DFT results

harmonic transition-state theory on optB88-vdW//rev-vdW-DF2 run on surface reaction Mo(PF₃)₆_ads → Mo(PF₃)₅_ads + PF₃_ads on Mo(110) with a H precoverage of 4.6 × 10¹⁴ atoms/cm², 1.75 nm² cell (remark: the same calculation in rev-vdW-DF2 missed its lab check on clean surfaces' barriers; a ligand is bound by another atom than usual; only an estimate, as no saddle converged; may be too fast, as any rise to the separated fragments isn't counted) finished: 200 °C forward rate constant, log10(k/s⁻¹) = 9.4, 300 °C forward rate constant, log10(k/s⁻¹) = 9.8, 400 °C forward rate constant, log10(k/s⁻¹) = 10.1
transition-state theory on RPBE//r²SCAN+rVV10 run on α-cristobalite SiO2(101) with 4.9 single silanols per nm², reaction Ge-O-H* + ZnEt2 → Ge-O-ZnEt* + C2H6 (next cycle's ligand exchange; following O-H* + GeCl4 → O-GeCl3* + HCl and then O-GeCl3* + H2O → O-GeCl2(OH)* + HCl and then O-GeCl2(OH)* + H2O → O-GeCl(OH)2* + HCl and then O-GeCl(OH)2* + H2O → O-Ge(OH)3* + HCl; the grafted Ge is bonded to one O of the surface), 1.63 nm² cell (remark: r2SCAN+rVV10 missed its lab check on barriers) finished: log10 of the number of barrier crossings per second per free site from the gas at 1 Torr and 100 °C = -14.7, log10 of the number of barrier crossings per second per free site from the gas at 1 Torr and 200 °C = -11.5, log10 of the number of barrier crossings per second per free site from the gas at 1 Torr and 300 °C = -9.4, log10 of the number of barrier crossings per second per free site from the gas at 1 Torr and 400 °C = -7.9
ωB97M-V//ωB97X-D3(BJ) run on vapor-phase conversion of GaF₃ and SiCl₃ into GaF₂ and SiCl₃F by an abstraction mechanism (remark: this method missed its lab check on activation energies) finished: activation enthalpy ΔH‡ at 298 K for the doublet pathway from isolated reactants = -26.2 kJ/mol
r²SCAN+rVV10//rev-vdW-DF2 run on elementary step HCOOH(ad) → COOH(ad) + H(ad) on acac-modified Ru(0001) (ligand density 2.5 nm⁻²), 1.59 nm² cell, acac: acetylacetonate (remark: the same calculation in rev-vdW-DF2 missed its lab check on clean surfaces' barriers; the saddle is mainly another motion than the bond's breaking) finished: intrinsic activation energy of the surface step, from the adsorbed reactant = 0.18 eV, reverse barrier referenced to the products adsorbed separately = 0.98 eV
hybrid DFT (HSE06) run on monoclinic HfO2 (P21/c), Sn on Hf's site next to Zr on Hf's site, charge -1, spin 1/2, about C1 symmetry, nucleus: O with 3 Hf at 2.10 to 2.21 Å and 1 Sn at 2.35 Å, 2.35 Å from the atom with the most spin (remark: this charge is never the stable one) finished: p-projected spin magnetization within the atom's PAW sphere = 0.029 electrons
HSE06 ΔSCF on r²SCAN+rVV10 geometries run on clean (111) facet of bixbyite-structured Y₂O₃, O atom (in C5HF6O2; bonded to C, and to 2 Y of the surface) of reacted hexafluoroacetylacetone (enol) (split into C5HF6O2 (on Y) and H (on O)), coverage 0.52 per nm² (remark: its lab check passed, but had no case like this; other products may be lower; less sure, as electrons probably drifted into a level that the hole pulls down) finished: O 1s binding energy (referenced to the vacuum level of the adsorbate-free surface, calibrated to one measured line) = 537.43 eV, O 1s core-level shift with respect to the substrate line = 3.68 eV
HISS run on vacancy on the Si sublattice near the nitrided SiO₂/4H-SiC interface on the polar faces, 5.8 Å into the 4H-SiC from interface 1, the Si face, (0001), of 4H-SiC against nitrided SiO2, at a site bonded to 4 C, Fermi level at the VBM of 4H-SiC, against Si (remark: one site in one model; the defect moves or rebonds away from this site; not checked against measurements) finished: formation energy (q = +2) = 3.40 eV, formation energy (q = 0) = 7.20 eV
r²SCAN on HSE06 geometries run on w-AlN, pair made of a Ge-for-Al substitution and a Ge-for-Al substitution (Ge_Al–Ge_Al), charge +1, spin 1/2, about Cs symmetry, nucleus: N with 2 Ge at 1.82 to 2.20 Å and 2 Al at 1.87 Å, 2.2 Å from the atom with the most spin (remark: this charge is never the stable one; in a test radical the isotropic part was over 25% off the all-electron value) finished: ¹⁴N Fermi contact hyperfine constant = 120 MHz, ¹⁴N anisotropic hyperfine constant b (A∥ = a + 2b) = 9.82 MHz
r²SCAN+rVV10 on rev-vdW-DF2 geometries run on bare Ir(111), ordered monolayer of the thiol C11H24S (R-SH → RS* + ½ H2, R = undecyl), 3.93 molecules per nm², 1 per cell (remark: not checked against measurements; a thicker slab probably binds a little more strongly) finished: energy change per molecule on reaction of the gas with the uncoated surface (negative if energy is released) = -2.84 eV
hybrid DFT (HSE06) run on zincblende GaAs, pair made of the Ga vacancy and a Sn-for-Ga substitution (V_Ga–Sn_Ga), in its lowest form at each charge finished: CTL (-1/-2) referenced to the valence band edge, cell volume changed hydrostatically by -1.5% = 0.486 eV, CTL (-1/-2) referenced to the valence band edge, cell volume changed hydrostatically by +1.5% = 0.506 eV, (-1/-2) transition level above the valence band maximum under +2% biaxial (001) in-plane strain, for the lowest-energy orientation = 0.393 eV, (-1/-2) charge transition level above the VBM at -1% strain under uniaxial stress along [110], most favorable defect orientation = 0.460 eV, (-1/-2) charge transition level above the VBM at +1% strain under uniaxial stress along [110], most favorable defect orientation = 0.482 eV
RPBE//r²SCAN+rVV10 run on amorphous Si₃N₄ functionalized with NH₂ (4.3/nm²) and NH (4.3/nm²), etch step (*N)SiF3 + HF(g) → *NH + SiF4(g) (HF breaking the last Si-N back bond; once the site has reacted with 2 HF), at the Si that starts bonded to F at 1.57, F at 1.58, F at 1.59 and N at 1.68 Å, whose 1.68 Å bond breaks, 1.16 nm² cell (remark: not checked against measurements; its edge-sharing tetrahedra may be unusually reactive; one patch of a glass that a learned potential made; one site of one small amorphous model; the reference surface relaxed to a lower form; the surface is metastable, as it has a lower form) finished: ΔE (separated reactants → separated products) = -1.40 eV, reaction energy ΔEr (free reactants to adsorbed products, desorption excluded) = -1.11 eV, E_des of the gaseous product = -0.29 eV
optB88-vdW//rev-vdW-DF2 run on CHCH(CH)O* → CHCHO* + CH* on Rh(100) (remark: not checked against measurements) finished: ΔE of reaction with adsorbates at infinite separation = -1.49 eV